{"formula": "scandium zirconium oxide Sc3ZrO6", "sg": "P21/m, monoclinic", "case": "substitutional Br impurity at the O site (Br_{O}) (site 2 of 6), site fraction 1/24", "xc": "HSE03", "DOS within ~0.4 eV of E_F [states/eV per atom]": 0.076}
{"formula": "niobium sulfide Nb3S", "sg": "C2, monoclinic", "xc": "N12", "DOS within ~0.4 eV of E_F [states/eV per atom]": 0.660}